Simulation summary

[r2SCAN+rVV10] Ce1 Pu3 Rb3 S8 in R-3m: average Bader charge of Rb = 0.81 e, average Bader charge of Ce = 1.92 e, average Bader charge of Pu = 1.88 e, average Bader charge of S = -1.25 e
[r²SCAN] Ga1 Ir1 Mg1 Pt1 in F-43m: average Bader charge of Mg = 1.64 e, average Bader charge of Ir = -1.22 e, average Bader charge of Pt = -1.20 e, average Bader charge of Ga = 0.79 e